When a neutral W vacancy (site 1 of 2) in VW2N3 (Amm2) (30-atom cell) is calculated with r²SCAN, the DOS within ~0.4 eV of E$_{F}$ is 0.308 states/eV per atom.
We ran LDA on the point defect Ni$_{Co}$ in fluorite-type cobalt disilicide (sublattice concentration 1/8) and found that its DOS within ~0.4 eV of E$_{F}$ is 0.291 states/eV per atom.
We ran PBE on a 2D sheet of YCBr and found that its DOS within ~0.4 eV of E$_{F}$ is 0.244 states/eV per atom.
When the neutral point defect V$_{Ge}$ in Cr$_{6}$CdGe (Pm$\bar{3}$) (calculated in a cell of 32 atoms) is calculated with PBEsol, the DOS within ~0.4 eV of E$_{F}$ is 0.781 states/eV per atom.
We ran vdW-DF-cx on Pt substituting for Au in hcp Au (P63/mmc) (1 in 36) and found that its DOS within ~0.4 eV of E$_{F}$ is 0.279 states/eV per atom.
When WNbS2Se2 (P-6m2) is calculated with r²SCAN (remark: doubtful), the DOS within ~0.4 eV of E$_{F}$ is 0.363 states/eV per atom.
We ran PBEsol on ZrInN$_{2}$ (P4/mmm) and found that its DOS within ~0.4 eV of E$_{F}$ is 0.286 states/eV per atom.
We ran PW91 on PtIrPd$_{2}$Ge$_{2}$Si$_{2}$ (Pm) and found that its DOS within ~0.4 eV of E$_{F}$ is 0.267 states/eV per atom and its ΔH$_{mix}$ relative to PtPd$_{3}$Ge$_{2}$Si$_{2}$ (Pm) and PtIr$_{3}$Ge$_{2}$Si$_{2}$ (Pm) is -9.034 meV atom⁻¹.